DFT results

crystal & symmetry & case & functional & remark & result \\
\hline
a-SiO₂ surface, OH coverage 4.1 nm⁻² & - & reaction O-H* + (O)2Hf(C5H5)(NMe2)* → (O)3Hf(C5H5)* + HNMe2 (later ligand exchange; following O-H* + HfCp(NMe2)3 → O-Hf(C5H5)(NMe2)2* + HNMe2 and then O-H* + O-Hf(C5H5)(NMe2)2* → (O)2Hf(C5H5)(NMe2)* + HNMe2; the grafted Hf is bonded to two O of the surface), 1.45 nm² supercell & r2SCAN+rVV10 & not checked against measurements; may be largely strain; one patch of a glass that a learned potential made & reaction energy (to the separated products) 0.22 eV; reaction energy (to the adsorbed products, before desorption) -1.08 eV; desorption energy of the gaseous product 1.30 eV \\
rutile TiO₂ & - & Hᵢ–Hᵢ pair, charge 0, spin 1, about C1 symmetry, nucleus: Ti with 6 O at 1.98 to 2.04 Å, with the most spin & HSE06 & not checked against measurements & quadrupole coupling eQVzz/h of ⁴⁷Ti 37.0 MHz; field-gradient asymmetry η 0.06 \\
B4 Ti3 & Immm & r2SCAN-relaxed structure, a < b < c & HSE06 & - & ballistic conductance per area (across the (111) plane) 0.586 ×10¹⁵ S/m² \\
substitutional fluorine impurity (F_O) in an amorphous oxide of Ga and Zn in the atomic ratio 1:5 & - & charge -1, as a fluoride ion, with two electrons trapped near it, with F bonded to Zn at 2.12 Å, Zn at 2.13 Å, Zn at 2.37 Å, Zn at 2.39 Å & r2SCAN & a learned potential made the glass; the ion has left its site, so it's more like an interstitial near a neutral vacancy & highest harmonic wavenumber of the defect's atoms, with the host held 288 cm-1; Bader charge of that F -0.82 e \\
pristine (0001) facet of β-phase Si₃N₄ & - & etch step *NH + HCl(g) → Cl (on 1 Si) + *NH-H (HCl splitting its H-Cl bond; once the site has reacted with 1 HCl), cell area 1.50 nm² & r2SCAN+rVV10 & the surface is metastable, as it has a lower form & length of the new N-H bond in the product 1.04 Å \\
gaseous NiHCl & - & - & PW6B95-D3(BJ)//ωB97X-D3(BJ) & the singlet is spin-contaminated, so the true gap may be twice this & energy of the singlet relative to the triplet 40.1 kJ/mol \\
gas-phase dissociative ionization e⁻ + SnMe3(NH2) → SnMe3⁺ + NH2 + 2 e⁻ & - & - & r2SCAN-D4//ωB97X-D3(BJ) & not checked against measurements & thermochemical threshold energy at 0 K 9.47 eV \\
unsupported 8-cation-layer (101) slab cleaved from ferroelectric o-ZrO₂ (Pca21) & - & polar axis along c, 4 H₂O adsorbed on each surface per 37 Å² cell & r2SCAN+rVV10 & not checked against measurements; it may have no barrier to the lower form; only metastable & mean cation Bader charge in cation layer 7 (counted from the polarization's positive face) 2.69 e; mean cation Bader charge in cation layer 8 (counted from the polarization's positive face) 2.71 e \\
amorphous Al2O3 with 7.2 OH per nm² & - & Cl atom (bonded to 3 F) of intact adsorbed ClF3, coverage 0.90 per nm² & r2SCAN on r2SCAN+rVV10 geometries & one small patch, and a learned potential made the glass; the surface is metastable, as it has a lower form; at best metastable, as a reacted form is lower & Bader charge of Cl (ground state) 1.20 e \\
phosphosilicate glass (PSG) with P:Si = 1:8 (Si₃₂P₄O₇₄ model) & - & one Ar atom, most favorable site in one cell, center to nearest glass atom 3.13 Å before insertion, shortest contact after insertion 3.17 Å for Ar–O, no thermal motion & r2SCAN+rVV10 & the glass is a bond-switching model & Bader charge of Ar 0.00 e; largest displacement of an atom of the glass 0.08 Å; strain energy of the glass 0.00 eV \\
Cl on S's site in free-standing monolayer 1T-SnS2 & - & - & rev-vdW-DF2 & depends on the cell's size; a lower bound, as the guest's own compounds aren't counted; not checked against measurements & formation energy when neutral (Sn-rich, with Cl from Cl2 gas) -1.10 eV; formation energy when neutral (S-rich, with Cl from Cl2 gas) -0.55 eV \\
amorphous In-Ga-Zn-O (In:Ga:Zn = 1:1:2) & - & O atom (bonded to 1 Ga and 3 Zn at 1.93 to 2.03 Å), no defects, quench #3 & r2SCAN with semicore states & such values missed their lab check; a learned potential made the glass; the sign means little, as η is near 1 & quadrupole coupling C_Q of ¹⁷O 0.95 MHz \\
rutile TiO₂ with 2 Ti replaced by Al and 1 oxygen vacancy in a supercell of 8 formula units & - & lowest arrangement found, (110) film strained 50% of the way to the lattice of RuO2, space group Cm, the ideal rutile cell's axes a ≤ b, single domain at 0 K and fixed strain & r2SCAN+rVV10 with PBEsol's Born charges and ε∞ & this method missed its lab check; r2SCAN+rVV10 missed a lab check of how strain shifts anatase's soft mode; undoped rutile TiO2 comes out much too soft & polarization induced by 1 MV/cm (normal to the film, in the softer sense) 2.90 μC/cm²; energy density stored at 1 MV/cm (normal to the film, in the softer sense) 1.48 J/cm³ \\
the third transition state in the aqueous cleavage of the Si-N bond of Si(OSiH3)2(NH2)-NHSiH3 (a cluster model of silicon oxynitride) by water (helped by H3PO4) & - & 3 further explicit waters, etchant at 1 mol/L, associative path; at this point: Si-O forms & B3LYP-D4/C-PCM & - & Si-N distance (bond to the leaving group) 1.939 Å; magnitude of the imaginary frequency 80 cm-1; Si-O distance (forming bond) 2.655 Å; angle between the forming bond and the bond to the leaving group 87 degrees \\
H-passivated Si(001)-2×1, except at the reaction site, with a single subsurface P atom just below that site & - & reaction Ge2H6(g) → GeH3* + GeH3* (dissociative adsorption) at the two atoms of one dimer (bare Si and bare Si), 2.36 nm² supercell & RPBE//r2SCAN+rVV10 & r2SCAN+rVV10 missed its lab check on barriers; a lower path may exist & activation barrier (from the adsorbed state) 0.57 eV; transition-state energy (relative to the separated reactants) 0.92 eV; reverse barrier 1.82 eV; overall barrier (largest rise from any state to a later one) 0.92 eV \\
interstitial H in amorphous Ga-Zn oxide (Ga:Zn = 1:1) & - & 162-atom sample no. 3 & DD-PBE0 + transition-state theory with r2SCAN prefactors & a learned potential made the glass; the activation energy is too high, to judge by measurements; the highest saddle's energy is only estimated & activation energy of the defect's diffusivity (charge +1, 100 to 400 °C) 1.37 eV; log10 of the diffusivity's Arrhenius prefactor in cm²/s (charge +1, 100 to 400 °C) -0.3 \\
gas-phase ion-pair formation e⁻ + Ru(EtCp)Me(CO) → Ru(EtCp)Me⁻ + CO⁺ + e⁻ & - & - & PBE0-D3(BJ)//ωB97X-D3(BJ) & not checked against measurements; a ground state's spin is unsure & thermochemical threshold energy at 0 K 15.72 eV \\
gas-phase dissociative ionization e⁻ + BMe3(OH2) → BMe3⁺ + H2O + 2 e⁻ & - & - & CCSD(T)//ωB97X-D3(BJ) & not checked against measurements & thermochemical threshold energy at 0 K 10.01 eV \\
bare Cu(111) & - & reaction SiH2I2 → SiHI2* + H* at a full inhibitor layer of butanethiol (bound by BuSH → C4H9S* + ½ H2; 6.1 per nm²), 1.48 nm² cell & r2SCAN+rVV10 & an unconfirmed saddle; other bonds change too; the inhibitors move aside, over an unknown barrier & reacting Si-H distance at the transition state 1.73 Å; reacting H-Cu distance at the transition state 2.34 Å \\
carbon at the coincidence-lattice interface between Ir(111) and the N-terminated (0001̄) face of wurtzite-structure AlN & - & one solute per 0.77 nm² of interface, lattice-matched at 4:3 surface cells with a 30° twist, mismatch strain of 1% and 1% taken up by AlN & RPBE & not checked against measurements; an idealized interface, with no sites tried inside the AlN & segregation energy from an interstitial site in bulk Ir (negative if bound) (most stable site) -1.45 eV \\
anatase TiO₂ co-doped with 1 Y and 1 Ta on Ti sites per 8 formula units & - & lowest in energy of the arrangements tried, cell shape and volume relaxed, space group P1, parent anatase cell axes with a ≤ b & PBEsol on r2SCAN+rVV10 geometries & this method missed its lab check & optical permittivity along a 6.14; optical permittivity along b 5.95; optical permittivity along c 5.45 \\
tetragonal ZrO₂:Si,Ce (P42/nmc, 6.25% Si and 6.25% Ce relative to all cations) & - & relaxed lattice parameters and positions (zero stress), one Zr₂₈Si₂Ce₂O₆₄ SQS, no configurational averaging & HSE06 & not checked against measurements; the tetragonal cell is distorted, and is tetragonal only on average; the cell is held, and may deform if free & mean optical permittivity 4.66 \\
HfO2 & Pca21 & interstitial Mo & r2SCAN & - & distance from the Mo atom to its nearest neighbour, O (charge 0) 2.11 Å \\
gaseous C2F5I & - & name: pentafluoroiodoethane & ωB97M-V//ωB97X-D3(BJ) & - & change in the cation's energy on relaxing from the neutral's geometry -0.27 eV \\
atomic N adsorbed on bare Ta(110) & - & coverage 0.81 per nm² & r2SCAN+rVV10 & this method missed its lab check & adsorption energy (negative if bound) -8.27 eV; adsorption energy (against half a free N2 molecule) -3.48 eV \\
interstitial H near the Si(110)/SiO₂ interface & - & z = 5.2 Å into a-SiO₂ (z = 0 at interface 2), nearest bonded atoms 1 O at q = +1 and 1 Si at q = -1 & TASK & one site in one model; a metastable level in HSE06; a lower state of another sort isn't counted; its depth differs with its charge; the same calculation in HSE06 missed its lab check & transition level above valence band of Si (0/-1) 0.35 eV \\
initially bare Ag(111), after adsorbing 3.5 Cl per nm² & - & reaction 1/2 Cl2(g) → Cl(surface), 0.86 nm² cell & RPBE//r2SCAN+rVV10 & r2SCAN+rVV10 missed its lab check & mean reaction energy (from zero up to this coverage) -1.25 eV; mean reaction energy (from 1.2 per nm² up to this coverage) -1.28 eV \\
amorphous ternary oxide containing gallium and zinc in a mole ratio of 5 to 1 & - & Ga atom (bonded to 4 O; 3.96 Å from the defect) at interstitial H (charge +1; as a hydroxyl; nearest metals Ga at 2.5 Å, Zn at 2.6 Å, Ga at 2.8 Å, Ga at 3.4 Å and Zn at 3.5 Å) & r2SCAN & such values missed their lab check; a learned potential made the glass; includes a lasting rearrangement of the glass & quadrupole coupling C_Q of ⁷¹Ga 20.5 MHz; field-gradient asymmetry η 0.35 \\
reaction Rh(C2H4)(Cp)* → Rh(C2H4)* + (Cp)* on Rh(111) & - & - & harmonic transition-state theory on RPBE//rev-vdW-DF2 & DFT didn't follow the whole path & log10 of the forward rate constant in s⁻¹ (200 °C) 12.4; log10 of the forward rate constant in s⁻¹ (300 °C) 12.5; log10 of the forward rate constant in s⁻¹ (400 °C) 12.6; log10 of the backward rate constant in s⁻¹ (300 °C, per site at unit coverages) 5.8 \\
the aqueous cleavage of the Si-N bond of Si(NH2)2-NH in the ring Si(NH2)2NH(SiH2NH)2 (a cluster model of silicon nitride) by HF & - & 3 further explicit waters, etchant at 1 mol/L, associative path & LC-ωPBE-D3(BJ)/SMD//B3LYP-D4 & this method missed its lab check; in ωB97M-V/SMD it lies below a neighboring minimum, so is no barrier from that side & Gibbs energy of the second transition state relative to the separated reactants (H transfer, 25 °C) 1.0 kJ/mol; Gibbs energy of the fourth transition state relative to the separated reactants (Si-N breaks, 25 °C) -5.1 kJ/mol \\
gas-phase reaction BHBr2 → BHBr + Br & - & - & PBE0-D3(BJ) & not checked against measurements & reaction enthalpy at 298 K 425.1 kJ/mol; reaction entropy at 298 K and 1 bar 135 J/(mol K) \\
gas-phase reaction HfCpCl3 + cyclo[OSiH2OSiH2] → Hf(OSiH2OSiH2(cyclo[CHCHCHCHCH]))Cl3 & - & second reactant: a molecular model of a siloxane ring of two Si; surface modeled: silica & transition-state theory with Eckart tunneling on ωB97M-V//ωB97X-D3(BJ) & not checked against measurements & log10 of the rate constant in cm³ molecule⁻¹ s⁻¹ (100 °C, high-pressure limit) -25.3; log10 of the rate constant in cm³ molecule⁻¹ s⁻¹ (200 °C, high-pressure limit) -23.3; log10 of the rate constant in cm³ molecule⁻¹ s⁻¹ (300 °C, high-pressure limit) -21.9; log10 of the rate constant in cm³ molecule⁻¹ s⁻¹ (400 °C, high-pressure limit) -20.8 \\